Ga3NAs2 in I-4m2, #119, -0.8% (001) biaxial strain | PBEsol | volume per atom: 18.2 A^3/atom
Ti2S in P63/mmc, #194 | r2SCAN | bulk modulus B_0: 133 GPa
Ba2ZnO3 in Immm, +2% uniaxial strain along [100] | rigid-ion Morse (force field) (remark: doubtful: it relaxed to a cell whose proportions differ from the given one's by over 8%) | elastic strain energy: 1.751 meV per atom | uniaxial stress σ (positive in tension): 1.602 GPa
Ag3VO4 in P-43m | r2SCAN | mass per unit volume: 5.984 g/cm3 | mean nearest-neighbour (NN) spacing: 1.950 Å | a-axis lattice constant: 4.956 Å | average distance from the V site to its 4 nearest neighbors: 1.728 Å